Simulation summary

formula	system	functional	remark	result
clean rhodium (111) surface	ordered monolayer of the phosphonic acid C6H2F5O3P (R-PO(OH)2 → RPO3H* + ½ H2, R = pentafluorophenyl), coverage 4.02 molecules nm⁻², 2 per surface cell	BEEF-vdW on rev-vdW-DF2 geometries	this kind of calculation missed its lab check; such changes were mostly too negative	change in work function on coating -0.15 eV
bare Ni(111)	ordered monolayer of the alcohol C10H5F17O (R-OH → RO* + ½ H2, R = 1H,1H,2H,2H-perfluorodecyl), 2.75 molecules per nm², 1 per cell	r2SCAN+rVV10 on rev-vdW-DF2 geometries	this kind of calculation missed its lab check; such changes were mostly too negative	change in work function on coating 0.11 eV
bare Ru(0001)	ordered monolayer of the phosphonic acid C6H2F5O3P (R-PO(OH)2 → RPO3H* + ½ H2, R = pentafluorophenyl), 2.65 molecules per nm², 1 per cell	optB88-vdW on rev-vdW-DF2 geometries	this kind of calculation missed its lab check; such changes were mostly too negative; noisy by about 0.05 eV	change in work function on coating -0.71 eV
bare w-ZnO(101̄0)	ordered monolayer of the carboxylic acid C12H22O2 (R-COOH → RCOO* + H*, R = undec-10-enyl, H* on a surface anion), coverage 4.47 molecules nm⁻², 3 per surface cell	BEEF-vdW on rev-vdW-DF2 geometries	this kind of calculation missed its lab check; such changes were mostly too negative	change in work function on coating (the step in the vacuum level, with no band bending) -0.18 eV